- breakdown of CHCHCCHCHCHC already adsorbed on rhodium (100) into CCHCHCHC* and C<sub>2</sub>H<sub>2</sub>*: RPBE//rev-vdW-DF2 E<sub>a</sub> from the adsorbed reactant 1.14 eV
- the reaction CO2* → CO* + O* on Ir(211) precovered with 9.1 O per nm², 1.09 nm² cell: r2SCAN+rVV10//rev-vdW-DF2 (remark: the same calculation in rev-vdW-DF2 missed its lab check on clean surfaces' barriers; the layer has a lower arrangement that the search missed; the layer rearranges into a higher form than its reference, and a lower one may exist; the search may have missed a lower arrangement of the layer) E<sub>a</sub> from the adsorbed reactant 0.98 eV, TS energy vs. gas-phase reactant 0.57 eV
- CH<sub>3</sub>CH(CH<sub>3</sub>)OH* dissociation to CH<sub>3</sub>C(CH<sub>3</sub>)OH* and H* on the Ru(0001) surface at a Cp precoverage of 1.9 nm⁻², in-plane cell area 1.59 nm²: RPBE//rev-vdW-DF2 (remark: the reactant is unbound in this method, so this means little) E<sub>a</sub> from the adsorbed reactant 1.33 eV